First-principles data

hexagonal WC (tungsten carbide) (space group P6̄m2, hexagonal), nitrogen at an interstitial site (Nᵢ), most stable site, N takes a site of C and pushes that atom out, N next to 1 C, host C displaced off the lattice sites; r²SCAN; closest N-C contact: 1.28 Å; off-centre distance of nitrogen from the closest ideal carbon site (vacated): 0.65 Å